Calculated properties

crystal	case	method	remark	result
freestanding HfO2 membrane with (101) faces and 8 cation layers, derived from the polar oIII polymorph (Pca2_1)	polar axis along c, 3 H2O adsorbed on each surface per 36 Å² cell	r²SCAN on r²SCAN+rVV10 geometries	not checked against measurements; includes the effect of the field from its faces' net charge; it may have no barrier to the lower form; only metastable	surface excess energy per unit area relative to the parent crystal and gaseous H2O at 0 K, averaged over both sides 0.153 J/m²; ΔE vs. bulk m-phase (P21/c) and free H2O at 0 K 105.2 meV per cation
a free-standing (011) film of 4 cation layers cut from polar orthorhombic (Pca21) ZrO2	polar axis c, 1×2 cell, with 1 × (O²⁻ added on the positive face and O²⁻ taken off on the negative face) per 76 Å² cell, faces named by its polarization as cut	HSE06 on r²SCAN+rVV10 geometries	not checked against measurements; the film left that phase as it relaxed, and what it became depends on the search	surface excess energy per unit area relative to the parent crystal, averaged over both sides 1.299 J/m²; energy above the bulk monoclinic (P21/c) polymorph 829.8 meV per cation; vacuum level difference between the polar faces (positive minus negative) 0.78 eV
a free-standing (001) film of 6 cation layers cut from polar orthorhombic (Pca21) Hf0.5Zr0.5O2	polar axis c, Hf and Zr in alternate planes, with 2 × (O replaced by NH) on each face per 26 Å² cell, faces named by its polarization as cut	PBEsol on r²SCAN+rVV10 geometries	not checked against measurements; the film left that phase as it relaxed, and what it became depends on the search	excess energy normalised to surface area, averaged over both sides, taking the crystal and free NH3 and H2O at 0 K as zero 2.558 J/m²; E − E_ref (ref.: bulk monoclinic P21/c with isolated NH3 and H2O at 0 K) 759.5 meV per cation